Simulation summary

cubic CaMg₂La (space group Fm-3m, cubic), neutral magnesium antisite on the calcium site (Mg(Ca)), 32-atom host supercell, chemical potentials taken from the elemental phases
functional: AM05
remark: doubtful: it includes the strain energy of another functional's geometry
defect formation energy: 0.24 eV

tetragonal Ta₅W₄Pd (space group P4/mmm, tetragonal), neutral tantalum vacancy (V(Ta)) (next to 4 Pd, 6 Ta and 4 W), 40-atom host supercell, chemical potentials taken from the elemental phases
functional: PET-OMAD-S (machine-learned potential)
defect formation energy: 2.82 eV

cubic Sc₄CdZnO₈ (space group F-43m, cubic), neutral oxygen vacancy (V(O)) (next to 3 Sc and 1 Zn), 28-atom host supercell, chemical potentials taken from the elemental phases
functional: DFT-HSE06
defect formation energy: 5.80 eV

monoclinic Hg₂AsCl₂ (space group C2/m, monoclinic), neutral arsenic vacancy (V(As)) (site 2 of 2), 40-atom host supercell, chemical potentials taken from the elemental phases
functional: DFT-PBEsol
defect formation energy: 1.67 eV

tetragonal PtAu (space group P4/nmm, tetragonal), neutral platinum vacancy (V(Pt)), in the platinum-rich limit, using a cell of 36 atoms
functional: PET-OMAD-S (machine-learned potential)
defect formation energy: 0.89 eV

orthorhombic lead palladium oxide (space group Imma, orthorhombic), neutral oxygen vacancy (V(O)), 32-atom host supercell, chemical potentials taken from the elemental phases
functional: DFT-PBEsol
defect formation energy: 2.78 eV

hexagonal Sc₃Ir₂CoSn₃ (space group P-62m, hexagonal), neutral scandium vacancy (V(Sc)), 27-atom host supercell, chemical potentials taken from the elemental phases
functional: DFT-HSE06
remark: doubtful: it includes the strain energy of another functional's geometry
defect formation energy: 4.23 eV

monoclinic Tl₂ZrSe₃ (space group P2₁/m, monoclinic), neutral interstitial argon atom (Arᵢ), 24-atom host supercell, chemical potentials taken from the elemental phases
functional: DFT-HSE06
defect formation energy: 2.00 eV

orthorhombic Mo₂Ir₅Pt (space group Amm2, orthorhombic), neutral iridium vacancy (V(Ir)) (site 2 of 3), 32-atom host supercell, chemical potentials taken from the elemental phases
functional: SCAN+rVV10
remark: doubtful: it includes the strain energy of another functional's geometry
defect formation energy: 2.31 eV

monoclinic KNaIn₂I₄ (space group P2/m, monoclinic), neutral interstitial argon atom (Arᵢ), 32-atom host supercell, chemical potentials taken from the elemental phases
functional: WC
remark: doubtful: it includes the strain energy of another functional's geometry
defect formation energy: 0.48 eV

tetragonal Ca₂Zn₃Ga₄Al (space group P-4m2, tetragonal), neutral zinc vacancy (V(Zn)) (8-fold site), 30-atom host supercell, chemical potentials taken from the elemental phases
functional: DFT-PBEsol
defect formation energy: 1.35 eV

Au5Ag3In6Sn2 (space group Pmm2), neutral Sn vacancy (next to 1 Ag and 6 Au), 32-atom cell, from the pure elements
functional: PET-OMAD-S (machine-learned potential)
defect formation energy: 0.98 eV

trigonal Sn₄Ge₂STe₅ (space group P3m1, trigonal), neutral tin vacancy (V(Sn)) (site 2 of 4), 36-atom host supercell, chemical potentials taken from the elemental phases
functional: r2SCAN+SOC
remark: doubtful: it includes the strain energy of another functional's geometry
defect formation energy: 0.62 eV

tetragonal CaIr₂Ge₂ (space group I4/mmm, tetragonal), neutral calcium vacancy (V(Ca)), 25-atom host supercell, chemical potentials taken from the elemental phases
functional: DFT-PBEsol
defect formation energy: 3.38 eV

HgZn2SeTe2 (space group P1), neutral Te vacancy (site 1 of 4), 24-atom cell, from the pure elements
functional: DFT-HSE06
remark: doubtful: it includes the strain energy of another functional's geometry
defect formation energy: 1.91 eV

Be12Nb (space group I4/mmm), neutral Be vacancy (14-fold site), 52-atom cell, Nb-rich
functional: BLYP
remark: doubtful: it includes the strain energy of another functional's geometry
defect formation energy: 1.06 eV